First-principles data

an interstitial O2 molecule in amorphous InGaZnO4 of low density (5.53 g/cm³), mean over sites beside voids / DD-PBE0 (remark: a learned potential made the glass; not checked against measurements, and a related check on crystals missed) / effective correlation energy U: 0.22 eV